{"formula": "cubic Zr4N", "sg": "Pm-3m", "case": "carbon at the nitrogen position (C_{N}), 1 in 8", "xc": "r²SCAN", "a [Å]": 4.573, "average of the 6 shortest interatomic distances from the doping site [Å]": 2.307, "relative change in volume per atom [%]": 0.585}
{"formula": "HfZrTi2S8", "sg": "C2/m", "xc": "HSE06+D3", "mean interlayer distance [Å]": 5.917}
{"formula": "triclinic Hf4Co2SnSb", "sg": "P-1", "xc": "PET-OMat-S (machine-learned potential)", "incompressibility [GPa]": 114}
{"formula": "RhBr3", "case": "sheet", "xc": "HISS", "electron affinity χ [eV]": 4.15}
{"formula": "orthorhombic VNbO4", "sg": "Cmm2", "case": "(100) face, 9.9 Å film", "xc": "r²SCAN", "remark": "doubtful: the cell isn't fully relaxed", "E_surf [J/m2]": 1.09}
{"formula": "orthorhombic CuAl2AsSe2", "sg": "F222", "xc": "HSE06", "electron effective mass [mₑ]": 0.21}
{"formula": "monoclinic Cd4SnSe5", "sg": "C2/m", "case": "zinc at the cadmium position (Zn_{Cd}) (site 1 of 2), 1 in 12", "xc": "PBEsol", "electronic density of states near the Fermi level (within about 0.4 eV) [states/eV per atom]": 0.129}
{"formula": "monoclinic CuZnGaSe3", "sg": "Cm", "case": "(010) face, 5.9 Å film", "xc": "MS1", "valence band maximum below the vacuum level [eV]": 5.13}
{"formula": "hexagonal Y3Ni2CuAl3", "sg": "P-62m", "xc": "MACE-MPA-0 (machine-learned potential)", "remark": "without LO-TO splitting", "top zone-centre optical mode [1/cm]": 260}
{"formula": "orthorhombic MoW3Si4Ge4", "sg": "Immm", "xc": "PBEsol", "ΔE_f [eV atom⁻¹]": -0.25}
{"formula": "cubic Lu3Au3Sb4", "sg": "I-43d", "case": "scandium at the lutetium position (Sc_{Lu}), 1 in 12", "xc": "r2SCAN-L", "remark": "doubtful: it includes the strain energy of another functional's geometry", "energy of substitution [eV]": 0.38}
{"formula": "monoclinic ScCuSSe", "sg": "C2/m", "xc": "r²SCAN", "average volume per atom [Å³ per atom]": 19.6}
{"formula": "TiAuAl", "case": "(11-20) surface slab, about 11 Å thick", "xc": "HISS", "electronic density of states near the Fermi level (within about 0.2 eV) [states/eV per atom]": 0.416}
{"formula": "cubic TiRhCoSn", "sg": "F-43m", "case": "indium at the tin position (In_{Sn}), 1 in 8", "xc": "r²SCAN", "remark": "not the ground state", "a [Å]": 6.214, "average of the 8 shortest interatomic distances from the doping site [Å]": 2.706, "relative change in volume per atom [%]": -0.083}
{"formula": "BaSr8As6", "sg": "R-3", "xc": "PBEsol", "ΔE_f [eV atom⁻¹]": -1.10}
{"formula": "MgHfSb", "sg": "Fmmm", "xc": "r2SCAN+rVV10", "electronic density of states near the Fermi level (within about 0.4 eV) [states/eV per atom]": 0.423}
{"formula": "CaPb", "sg": "P4/mmm", "xc": "r2SCAN+rVV10", "electronic density of states near the Fermi level (within about 0.2 eV) [states/eV per atom]": 0.351}
{"formula": "Cd2SeTe", "sg": "Cm", "case": "(010) surface, 11.1 Å film", "xc": "HSE06", "E_surf [J/m2]": 0.22}
{"formula": "triclinic Sn3Si5C2Ge6", "sg": "P1", "case": "neutral interstitial hydrogen atom (H_{i}), 32-atom cell, from the pure elements", "xc": "r²SCAN", "defect formation enthalpy ΔH_f [eV]": -0.89}
{"formula": "BaFeS2O8", "sg": "P-3", "case": "neutral S vacancy, 36-atom cell, from the pure elements", "xc": "r²SCAN", "remark": "doubtful", "defect formation enthalpy ΔH_f [eV]": 8.07}
{"formula": "trigonal ZrHf2S6", "sg": "P-31m", "xc": "HSE06+D3(BJ)", "calculated energy gap [eV]": 1.77}
{"formula": "ZnSiO3 ilmenite", "case": "ruthenium at the silicon position (Ru_{Si}), 1 in 8", "xc": "r2SCAN0", "calculated ε(lowest unoccupied) − ε(highest occupied) [eV]": 3.575, "total magnetization of the cell [μ_B]": 2, "max. atomic spin moment m_s [μ_B]": 1.374}
{"formula": "tetragonal Ca2ScPd3As4", "sg": "P-4m2", "case": "titanium at the scandium position (Ti_{Sc}), 1 in 4", "xc": "r²SCAN", "electronic density of states near the Fermi level (within about 0.4 eV) [states/eV per atom]": 0.344}
{"formula": "monoclinic Sb2AsS2", "sg": "C2/m", "case": "2D sheet, 1 layer", "xc": "SCAN+rVV10", "calculated energy gap [eV]": 1.12}